With DFT-r2SCAN, we obtain for ZrOS (210) (No. 198) (terminated by O over O and S, from the bulk band edges) an electron affinity of 3.9 eV.
With DFT-r2SCAN, we obtain for double perovskite IrNiLa2O6 (11-3) (terminated by O over 3 O) a moment within spheres of topmost atoms (Ni) of 1.49 μB.